formula, symmetry, case, method, result
Ca2MnIr3, R-3m, -, r²SCAN, shear modulus μ 53 GPa; elastic modulus 141 GPa
Ag2MgGeTe4, I-4, temperature: 300, r²SCAN, "lattice thermal conductivity along the most conductive direction at 300 K (BTE, r2SCAN) 1.08 W/m·K; average lattice thermal conductivity κL at 300 K without isotope scattering (Boltzmann transport equation, r2SCAN) 1.06 W/m·K; four-phonon (4ph) share of scattering among the phonons responsible for heat transport at 300 K from the Peierls–Boltzmann equation in r2SCAN 25.5 %; MFP below which phonons contribute 50% of κ_lat at 300 K (r²SCAN, BTE) 54.9 nm; lattice thermal conductivity along the a axis at 300 K from the Boltzmann transport equation with r2SCAN 1.03 W/m·K; BTE-calculated b-direction phonon thermal conductivity κph at 300 K in r2SCAN 1.03 W/m·K"